Simulation summary

[r2SCAN] NaSrAs [No. 189]: volumetric mass density = 3.80 g/cm3, decomposition energy (negative if stable) = -82 meV/atom, cohesive energy = 2.98 eV atom⁻¹
[HSE06] LiFeSe2 [I-42d]: net spin moment = 0.00 μ_B/atom
[r²SCAN+rVV10] InTaS3I [No. 59] (remark: the magnetic order is undecided): highest magnetic moment on any atom = 0.19 Bohr magnetons, saturation magnetic polarisation Js = 0.00 T, absolute spin polarisation at the Fermi level = 0.0 %
[r²SCAN+U] FeSbO4 [No. 8]: net spin moment = 0.28 μ_B/atom